crystal & symmetry & system & theory & result \\
\hline
α-B$_{2}$Mo & P6/mmm, #191 & - & v2-sregTM & N(E) within ~0.4 eV of E$_{F}$ 0.502 states/eV per atom \\
AlMgSn$_{2}$Sr & I$\bar{4}$m2, #119 & neutral $\mathrm{Sn_{i}}$, supercell size: 45 atoms & mTASK & N(E) within ~0.4 eV of E$_{F}$ 0.250 states/eV per atom \\
CoFe$_{3}$P$_{4}$ & Pm, #6 & - & r2SCAN & N(E) within ~0.4 eV of E$_{F}$ 0.341 states/eV per atom; maximum local spin moment 0.689 μB \\
NbS$_{2}$Se$_{2}$W & P3m1, #156 & - & rVV10 & N(E) within ~0.4 eV of E$_{F}$ 0.399 states/eV per atom \\
NbIr3 & Pm-3m & V substituting for Ir, 1 in 24 & r2SCAN+rVV10 & N(E) within ~0.4 eV of E$_{F}$ 0.442 states/eV per atom \\
Al$_{3}$NiRhRu & P4mm, #99 & - & HSE06 & N(E) within ~0.4 eV of E$_{F}$ 0.182 states/eV per atom; G$_{H}$ 116.8 GPa; E$_{Hill}$ 293.8 GPa; elastic stiffness c11 345.0 GPa; elastic stiffness c12 143.3 GPa; elastic stiffness c13 114.3 GPa \\
C$_{3}$Ge$_{8}$Si$_{5}$ & Cm, #8 & neutral $\mathrm{V_{Si}}$ (site 5 of 5), supercell size: 48 atoms & GFN1-xTB (tight binding) & N(E) within ~0.4 eV of E$_{F}$ 0.225 states/eV per atom \\
Co11Cu3 & P-6m2 & - & LDA & N(E) within ~0.4 eV of E$_{F}$ 0.970 states/eV per atom; DOS spin polarization near E$_{F}$ -49.85 %; maximum local spin moment 1.608 μB \\
In5AlN4P2 & P3m1 & - & HSE06 & N(E) within ~0.4 eV of E$_{F}$ 0.062 states/eV per atom; G$_{H}$ 39.83 GPa; E$_{Hill}$ 106.5 GPa; elastic stiffness c11 157.2 GPa; elastic stiffness c12 82.31 GPa; elastic stiffness c13 74.52 GPa \\
Sb$_{2}$Sc$_{3}$Te & P6$_{3}$/mmc, #194 & neutral $\mathrm{Te_{Sc}}$ (next to 6 Sb), supercell size: 48 atoms & r2SCAN+SOC & N(E) within ~0.4 eV of E$_{F}$ 0.509 states/eV per atom \\
LiPtSn & F$\bar{4}$3m, #216 & - & HSE06 & N(E) within ~0.4 eV of E$_{F}$ 0.404 states/eV per atom \\
CoNi$_{5}$PdSb & I2$_{1}$2$_{1}$2$_{1}$, #24 & - & SOGGA11 & N(E) within ~0.4 eV of E$_{F}$ 1.246 states/eV per atom; DOS spin polarization near E$_{F}$ -52.66 %; maximum local spin moment 1.837 μB \\